At the r2SCAN+SOC level, Cu substituting for Ni (next to 1 Bi, 3 Ni and 6 Sn) in Ni3Sn3Bi (space group Cm) (16.7% Cu) shows an electronic density of states near the Fermi level (within about 0.4 eV) of 0.412 states/eV per atom.

At the WC level, Pt2GeSi (space group Pm, No. 6) shows an electronic density of states near the Fermi level (within about 0.4 eV) of 0.273 states/eV per atom.

According to GGA-PBEsol, a neutral missing germanium atom (v_{Ge}) (next to 4 Sn) in SnGeSi (space group P3m1, No. 156) (supercell size: 24 atoms) has an electronic density of states near the Fermi level (within about 0.4 eV) of 0.323 states/eV per atom.

At the GGA-PBEsol level, boron substituting for carbon (B_{C}) (next to 6 Mo) in NbMo3C2N2 (space group P3m1, No. 156) (site fraction 1/8) shows an electronic density of states near the Fermi level (within about 0.4 eV) of 0.308 states/eV per atom.

At the DFT-LDA level, a neutral ruthenium-on-phosphorus antisite defect (Ru_{P}) in skutterudite EuRu4P12 (supercell size: 34 atoms) (remark: doubtful) shows an electronic density of states near the Fermi level (within about 0.4 eV) of 0.480 states/eV per atom and a near-EF spin polarization of 46.69 %.

At the PBE+D3(BJ) level, zinc substituting for antimony (Zn_{Sb}) in AgSbI4 (space group P3m1, No. 156) (site fraction 1/4) (remark: doubtful: the average over energy may be far from the value at the Fermi level itself, and can even change the other way) shows an electronic density of states near the Fermi level (within about 0.4 eV) of 0.471 states/eV per atom.

At the r²SCAN level, SnSi5Ge5C (space group Pm) shows an electronic density of states near the Fermi level (within about 0.4 eV) of 0.101 states/eV per atom.

At the r²SCAN level, ZrCuSi2 (space group P4/nmm) shows an electronic density of states near the Fermi level (within about 0.4 eV) of 0.366 states/eV per atom.

At the r2SCAN+rVV10 level, Hf6CoNi3Si6 (space group Cm, No. 8) shows an electronic density of states near the Fermi level (within about 0.4 eV) of 0.494 states/eV per atom and a ΔE_mix vs. Cmcm Hf3Co2Si3 and Cmcm Hf3Ni2Si3 of 1.844 meV atom⁻¹.

At the GGA-PBE level, an isolated sheet of NbSSe (remark: doubtful) shows an electronic density of states near the Fermi level (within about 0.4 eV) of 0.522 states/eV per atom.

At the DFT-LDA level, nitrogen substituting for carbon (N_{C}) (site 2 of 2) in Zr3Ta3Al2C4 (space group P-3m1, No. 164) (N doping level: 25%) shows an electronic density of states near the Fermi level (within about 0.4 eV) of 0.347 states/eV per atom.

At the GGA-PBEsol level, a neutral zirconium-on-tantalum antisite defect (Zr_{Ta}) (site 2 of 2) in ZrTa4C5 (space group R-3m, No. 166) (supercell size: 40 atoms) shows an electronic density of states near the Fermi level (within about 0.4 eV) of 0.289 states/eV per atom.

At the revPBE level, a neutral missing sodium atom (v_{Na}) in NaLiPt4 (space group F-43m, No. 216) (supercell size: 24 atoms) (remark: doubtful) shows an electronic density of states near the Fermi level (within about 0.4 eV) of 0.486 states/eV per atom.

According to r²SCAN, Si2GeC (space group P-4m2) has an electronic density of states near the Fermi level (within about 0.4 eV) of 0.134 states/eV per atom.

According to PBE+D3(BJ), tantalum substituting for tungsten (Ta_{W}) in NbWSSe3 (space group P3m1, No. 156) (site fraction 1/4) (remark: doubtful) has an electronic density of states near the Fermi level (within about 0.4 eV) of 0.526 states/eV per atom.

At the r²SCAN level, Ta2WMoS8 (space group Pmm2, No. 25) shows an electronic density of states near the Fermi level (within about 0.4 eV) of 0.373 states/eV per atom.

At the r²SCAN level, a neutral missing yttrium atom (v_{Y}) in Be2YNbSi2 (space group P-3m1, No. 164) (supercell size: 24 atoms) shows an electronic density of states near the Fermi level (within about 0.4 eV) of 0.297 states/eV per atom.

At the GGA-PBE level, germanium substituting for zinc (Ge_{Zn}) in TaZnB4 (space group Pmmm, No. 47) (site fraction 1/4) shows an electronic density of states near the Fermi level (within about 0.4 eV) of 0.197 states/eV per atom.

At the r²SCAN level, a neutral missing indium atom (v_{In}) in In2GaTe3 (space group P-3m1, No. 164) (supercell size: 24 atoms) (remark: doubtful) shows an electronic density of states near the Fermi level (within about 0.4 eV) of 0.358 states/eV per atom.

At the GGA-PBEsol level, Pd4GeSi3 (space group Pm, No. 6) shows an electronic density of states near the Fermi level (within about 0.4 eV) of 0.277 states/eV per atom.

According to GGA-PBEsol, tin substituting for silicon (Sn_{Si}) (site 2 of 5) in Ti8Si7Ge (space group C2/m, No. 12) (site fraction 1/14) has an electronic density of states near the Fermi level (within about 0.4 eV) of 0.601 states/eV per atom.

At the GGA-PBE level, a neutral copper self-interstitial (Cu_{i}) in Cu (copper) (space group I4/mmm, No. 139) (-0.8% biaxial strain in the (001) plane, 27-atom supercell) (remark: doubtful) shows an electronic density of states near the Fermi level (within about 0.4 eV) of 0.272 states/eV per atom.

According to GGA-PBE, BaGa2H2 (space group P-3m1, No. 164) has an electronic density of states near the Fermi level (within about 0.4 eV) of 0.070 states/eV per atom.

At the rVV10 level, SnWS2Te2 (space group P3m1, No. 156) shows an electronic density of states near the Fermi level (within about 0.4 eV) of 0.408 states/eV per atom.